Computed values

HfZr2TaN4 (space group P3m1, trigonal), -0.5% equibiaxial strain in (0001) | PBE | lattice strain Δd/d0 of the (0001) planes: 0.281 %
Ti2GaP3 (space group P-6m2, hexagonal) | LDA | cell volume per atom: 15.3 Å3/atom